DFT results

CaLaCu₂ (space group P2₁/m) | DFT-r2SCAN | C_abs/V of a small sphere in water (400–700 nm): 29 μm²/μm³ | C_abs/V of a small sphere in water (700–1350 nm): 5.6 μm²/μm³
RuPtAl₂ (space group P4/mmm) | DFT-r2SCAN | C_abs/V of a small sphere in water (400–700 nm): 15 μm²/μm³ | C_abs/V of a small sphere in water (700–1350 nm): 6.6 μm²/μm³
Mg₂Rh₄InGe (space group P4/mmm) | DFT-r2SCAN | C_abs/V of a small sphere in water (400–700 nm): 17 μm²/μm³ | C_abs/V of a small sphere in water (700–1350 nm): 5.6 μm²/μm³
Cu2ZnGa (space group Fm-3m) | DFT-r2SCAN | C_abs/V of a small sphere in water (400–700 nm): 11 μm²/μm³ | C_abs/V of a small sphere in water (700–1350 nm): 5.8 μm²/μm³
Y₄HfN₅ (space group I4) | DFT-r2SCAN | C_abs/V of a small sphere in water (400–700 nm): 4.1 μm²/μm³ | C_abs/V of a small sphere in water (700–1350 nm): 30 μm²/μm³
Sc₂Zr₃ (space group R3̄m) | DFT-r2SCAN | C_abs/V of a small sphere in water (400–700 nm): 17 μm²/μm³ | C_abs/V of a small sphere in water (700–1350 nm): 5.4 μm²/μm³
Ta₄Ga₂N (space group Pbam) | DFT-r2SCAN | C_abs/V of a small sphere in water (400–700 nm): 12 μm²/μm³ | C_abs/V of a small sphere in water (700–1350 nm): 4.8 μm²/μm³
Hf3ZrZn4 (space group P4/mmm) | DFT-r2SCAN | C_abs/V of a small sphere in water (400–700 nm): 13 μm²/μm³ | C_abs/V of a small sphere in water (700–1350 nm): 4.0 μm²/μm³
Pt₂AuZn₅ (space group I4/mmm) | DFT-r2SCAN | C_abs/V of a small sphere in water (400–700 nm): 26 μm²/μm³ | C_abs/V of a small sphere in water (700–1350 nm): 2.2 μm²/μm³
YNiC2 (space group Amm2) | DFT-r2SCAN | C_abs/V of a small sphere in water (400–700 nm): 15 μm²/μm³ | C_abs/V of a small sphere in water (700–1350 nm): 7.6 μm²/μm³
Nb2VIr (space group Ama2) | DFT-r2SCAN | C_abs/V of a small sphere in water (400–700 nm): 9.9 μm²/μm³ | C_abs/V of a small sphere in water (700–1350 nm): 2.9 μm²/μm³
Sn3SeS2 (space group P-3m1) | r²SCAN+rVV10 | C_abs/V of a small sphere in water (400–700 nm): 8.0 μm²/μm³ | C_abs/V of a small sphere in water (700–1350 nm): 2.4 μm²/μm³
RhAu₂Bi₈ (space group C2/m) | r²SCAN+rVV10 | C_abs/V of a small sphere in water (400–700 nm): 12 μm²/μm³ | C_abs/V of a small sphere in water (700–1350 nm): 3.6 μm²/μm³
SrNbTeO6 (space group P-31c) | DFT-r2SCAN | C_abs/V of a small sphere in water (400–700 nm): 12 μm²/μm³ | C_abs/V of a small sphere in water (700–1350 nm): 1.4 μm²/μm³
Ti₅TaOs₄ (space group P4/mmm) | DFT-r2SCAN | C_abs/V of a small sphere in water (400–700 nm): 6.2 μm²/μm³ | C_abs/V of a small sphere in water (700–1350 nm): 3.8 μm²/μm³
Sc₅Cu₂Sb (space group I4/mcm) | DFT-r2SCAN | C_abs/V of a small sphere in water (400–700 nm): 22 μm²/μm³ | C_abs/V of a small sphere in water (700–1350 nm): 6.8 μm²/μm³
Sc₄AgZn₃ (space group P4/mmm) | DFT-r2SCAN | C_abs/V of a small sphere in water (400–700 nm): 20 μm²/μm³ | C_abs/V of a small sphere in water (700–1350 nm): 8.1 μm²/μm³
MgAu₈Al₂ (space group C2/m) | DFT-r2SCAN | C_abs/V of a small sphere in water (400–700 nm): 19 μm²/μm³ | C_abs/V of a small sphere in water (700–1350 nm): 2.7 μm²/μm³
Sc₅ZnAl₄ (space group P4/mmm) | DFT-r2SCAN | C_abs/V of a small sphere in water (400–700 nm): 14 μm²/μm³ | C_abs/V of a small sphere in water (700–1350 nm): 3.3 μm²/μm³
ThRh₂B₂C (space group I4/mmm) | DFT-r2SCAN | C_abs/V of a small sphere in water (400–700 nm): 13 μm²/μm³ | C_abs/V of a small sphere in water (700–1350 nm): 4.5 μm²/μm³
MgHf (space group Pmmn) | DFT-r2SCAN | C_abs/V of a small sphere in water (400–700 nm): 13 μm²/μm³ | C_abs/V of a small sphere in water (700–1350 nm): 4.2 μm²/μm³
Mg6CuGa (space group I4/mmm) | DFT-r2SCAN | C_abs/V of a small sphere in water (400–700 nm): 6.0 μm²/μm³ | C_abs/V of a small sphere in water (700–1350 nm): 1.7 μm²/μm³
ZrCuAgAl (space group F4̄3m) | DFT-r2SCAN | C_abs/V of a small sphere in water (400–700 nm): 15 μm²/μm³ | C_abs/V of a small sphere in water (700–1350 nm): 7.0 μm²/μm³
Pt₅Ga₂Al (space group Pbam) | DFT-r2SCAN | C_abs/V of a small sphere in water (400–700 nm): 15 μm²/μm³ | C_abs/V of a small sphere in water (700–1350 nm): 3.4 μm²/μm³
Sr2Zn3 (space group Cmce) | DFT-r2SCAN | C_abs/V of a small sphere in water (400–700 nm): 27 μm²/μm³ | C_abs/V of a small sphere in water (700–1350 nm): 4.5 μm²/μm³
Hf₄PdAu (space group P4/mmm) | DFT-r2SCAN | C_abs/V of a small sphere in water (400–700 nm): 13 μm²/μm³ | C_abs/V of a small sphere in water (700–1350 nm): 5.0 μm²/μm³
ZrPtGa₅ (space group P4/mmm) | DFT-r2SCAN | C_abs/V of a small sphere in water (400–700 nm): 15 μm²/μm³ | C_abs/V of a small sphere in water (700–1350 nm): 4.3 μm²/μm³
Y₂IrPd (space group Fm3̄m) | DFT-r2SCAN | C_abs/V of a small sphere in water (400–700 nm): 25 μm²/μm³ | C_abs/V of a small sphere in water (700–1350 nm): 5.9 μm²/μm³
Pd₂Cu₂Zn₇ (space group Imm2) | DFT-r2SCAN | C_abs/V of a small sphere in water (400–700 nm): 20 μm²/μm³ | C_abs/V of a small sphere in water (700–1350 nm): 3.1 μm²/μm³
YMg₂Pd₃ (space group P4/mmm) | DFT-r2SCAN | C_abs/V of a small sphere in water (400–700 nm): 31 μm²/μm³ | C_abs/V of a small sphere in water (700–1350 nm): 4.5 μm²/μm³
Zr₂RhCu (space group P2₁/m) | DFT-r2SCAN | C_abs/V of a small sphere in water (400–700 nm): 15 μm²/μm³ | C_abs/V of a small sphere in water (700–1350 nm): 4.8 μm²/μm³
Nb₄AuC₂S (space group P6̄m2) | DFT-r2SCAN | C_abs/V of a small sphere in water (400–700 nm): 15 μm²/μm³ | C_abs/V of a small sphere in water (700–1350 nm): 3.9 μm²/μm³